Calculated properties

PBEsol predicts that Br substituting for S in a sheet of TaS2 (1 in 24) has a density of states within about 0.4 eV of the Fermi level of 0.369 states/eV per atom.
optPBE-vdW predicts that Sr substituting for In in Pd3In (Pm-3m) (1 in 8) has a substitution energy of 0.09 eV.
OFR2 predicts that Li substituting for Cu (site 6 of 7) in Pt5Cu7 (P3m1) (14.3% Li) has a density of states within about 0.4 eV of the Fermi level of 0.490 states/eV per atom.
B3LYP gives S substituting for O (site 1 of 2) in kotoite-type Mn3B2O6 (1 in 24) (remark: not the ground state) a theoretical widest gap near the Fermi level of 3.650 eV, a theoretical gap between filled and empty levels of 3.650 eV, a net spin moment of the cell of 60 μB and a largest spin moment on one atom of 4.446 μB.
PBEsol gives Pd5Te (C2/m) a bulk modulus of 166 GPa.
HSE06 gives a (11-20) slab of Ta2N (P-31m) (7.9 Å film) a density of states within about 0.2 eV of the Fermi level of 0.382 states/eV per atom.
r2SCAN+D3(BJ) predicts that a neutral Sb vacancy in Ti6VSb2 (P-62m) (27-atom cell, from the pure elements) has a formation energy of 3.88 eV.
HSE12 gives a (0 1 0) slab of Li3AlGa2O6 (Cm) (4.6 Å film) a theoretical band gap of 4.42 eV.
PBEsol gives Sb substituting for Pb (next to 1 S and 5 Te) in Pb6STe5 (P-1) (1 in 12) (remark: doubtful) a substitution energy of 1.08 eV.
r2SCAN predicts that Ga6PNAs3Sb (Pm) has a mean distance from P to its 4 nearest neighbours of 2.372 Å and a mean distance from N to its 4 nearest neighbours of 2.095 Å.
r2SCAN+D3(BJ)-ATM predicts that Na substituting for Si in Mn5Si3-type Ti5Si3 (1 in 12) has a substitution energy of 5.85 eV.
r2SCAN+D3(BJ) gives a neutral Al vacancy (site 2 of 2) in ordered Sc0.625Al0.375N (P4mm) (32-atom cell) (remark: doubtful: the moment doesn't fit the electron count, so bands are partly filled on this k-mesh) a net spin moment of the cell of 2.482 μB and a largest spin moment on one atom of 0.609 μB.
PBEsol predicts that a (1 0 0) slab of CaNi4Sb2 (P4_2/mnm) (3.8 Å film) has a density of states within about 0.2 eV of the Fermi level of 1.374 states/eV per atom.
HSE06 gives Cd2Hg2ZnSe3S2 (Cm) a formation energy of -0.58 eV/atom.
r2SCAN predicts that Ni substituting for Cr (site 1 of 2) in CaCr2HfO6 (R3) (1 in 8) has a lattice constant a of 5.290 Å, a lattice constant c of 13.62 Å, a mean distance from the doped site to its 6 nearest neighbours of 2.066 Å and a change in volume per atom of -0.220 %.
r2SCAN+rVV10 gives InGaSeTe (P6_3mc) a formation energy of -0.53 eV/atom.
LDA gives a 2D sheet of TeAsI (P2_1/m) (3 layers) a theoretical band gap of 0.97 eV.
r2SCAN predicts that Hf6Co4Cu5Au (Amm2) has a volume of 15.5 Å³/atom.
MACE-MPA-0 (machine-learned potential) gives La2Ni2O5 (P42/m) a volume of 13.9 Å³/atom.
r2SCAN gives Zn substituting for In in In2Ga3As4Sb (F222) (1 in 6) a substitution energy of 0.10 eV.
HSE06 predicts that Cl substituting for S (site 1 of 2) in Ag2CdSnS3Se (Cm) (16.7% Cl) has a theoretical gap between filled and empty levels of 0.000 eV.
r2SCAN predicts that Mg5Zr3Ta (Imm2) has a density of states within about 0.4 eV of the Fermi level of 0.653 states/eV per atom, a shear modulus (Hill average) of 34.35 GPa, a Young's modulus (Hill average) of 86.70 GPa, an energy of mixing from Mg5Zr4 and Mg5Ta4 in the I4/mmm structure of 17.88 meV/atom, a Poisson's ratio (Hill average) of 0.262 and a longitudinal speed of sound in a polycrystal of 4.701 km/s.
PBEsol gives a neutral Ta vacancy in Ta2Nb (I4/mmm) (27-atom cell, Nb-rich) a formation energy of 3.18 eV.
r2SCAN gives a neutral Pt vacancy (7-fold site) in SrCa2Pt8Pd (C2/m) (36-atom cell) a density of states within about 0.4 eV of the Fermi level of 0.568 states/eV per atom.
MVS gives a 2D sheet of IrSF (remark: doubtful) an ionization energy of 6.48 eV.
r2SCAN gives a (110)-cut slab of Y8RuCu2 (about 10 Å thick (on the ordered crystal's own axes)) a density of states within about 0.2 eV of the Fermi level of 1.072 states/eV per atom.
DD-PBE0+SOC gives Ag2W2O7 (P-1) a theoretical widest gap near the Fermi level of 3.135 eV and a theoretical gap between filled and empty levels of 3.135 eV.
MS-B86bl predicts that a neutral Ga vacancy (next to 4 Au and 6 Cu) in Au3Cu7Ga4 (P-1) (28-atom cell) has a density of states within about 0.4 eV of the Fermi level of 0.311 states/eV per atom.
HSE06 gives a neutral In-on-P antisite (site 4 of 4) in InAl5P4Sb2 (P3m1) (48-atom cell, from the pure elements) (remark: doubtful: it includes the strain energy of another functional's geometry) a formation energy of 3.55 eV.
LDA gives Sb substituting for Si in MoNi2Si2 (P4/mbm) (1 in 12) a density of states within about 0.4 eV of the Fermi level of 0.322 states/eV per atom.
PBEsol gives Au substituting for Ag in Ag3NO3Se (R3c) (1 in 12) a theoretical widest gap near the Fermi level of 0.622 eV and a theoretical gap between filled and empty levels of 0.622 eV.
HSE06 gives a (110)-cut slab of Zr2MnRh (about 11 Å thick, with Ni for the outermost Mn) a density of states within about 0.2 eV of the Fermi level of 0.361 states/eV per atom.